monoclinic thallium cobalt neptunium oxide Tl2CoNp3O12 (C2/m, #12) was studied in DFT-r2SCAN, where its energy above hull equals 82 meV/atom, its cohesive energy equals 5.40 eV/atom, its density equals 7.72 g/cm³ and its formation energy with spin-orbit coupling equals -2.317 eV/atom.

Within DFT-HSE06, rhombohedral potassium hexafluoroiodate (KIF6) (R-3, #148) is found to have a calculated band gap of 5.10 eV.

Within DFT-r2SCAN, monoclinic lithium magnesium neptunium sulfide Li3Mg2NpS6 (C2/m, #12) is found to have a mean Bader charge (Li) of 0.91 e, a mean Bader charge (Mg) of 1.71 e, a mean Bader charge (Np) of 2.05 e and a mean Bader charge (S) of -1.36 e.

Within r²SCAN+rVV10, IrIn6Sb2 (P-62m) is found to have a permittivity at 633 nm (ε1) of -12 and a permittivity at 633 nm (ε2) of 32.